First-principles data

Task: estimate the r²SCAN+rVV10 result for a wurtzite AlN(0001) capacitor with shorted CoAl(110) electrodes (8 cation planes thick, CsCl-type CoAl strained to fit the film, abrupt single-domain model, at the interface that the polarization points toward) (remark: not checked against measurements).
Answer: areal density of contacts from the film's Al to the electrode's Co 12.0 per nm², shortest length of contacts from the film's Al to the electrode's Co 2.43 Å, mean length of contacts from the film's Al to the electrode's Co 2.67 Å, areal density of contacts from the film's Al to the electrode's Al 9.6 per nm², shortest length of contacts from the film's Al to the electrode's Al 2.86 Å and mean length of contacts from the film's Al to the electrode's Al 2.87 Å